DFT results

Formula	Case	Method	Remark	Isotropic ³¹P hyperfine coupling a [MHz]	Axial ³¹P hyperfine coupling b (A∥ = a + 2b) [MHz]
indium phosphide	P-on-In antisite neighboring a vacancy on the In sublattice, charge 0, spin 1/2, about Cs symmetry, nucleus: P with 3 In at 2.55 to 2.56 Å, with the most spin	HSE	a lower, rearranged state exists; the isotropic part lacks core polarization	285	239
gallium phosphide	Te-on-P substitution neighboring a vacancy on the P sublattice, charge +1, spin 1/2, about C1 symmetry, nucleus: P with 4 Ga at 2.33 to 2.37 Å, 2.37 Å from the atom with the most spin	DD-PBE0 on HSE06 geometries	this charge is never the stable one; the isotropic part lacks core polarization	100	18.2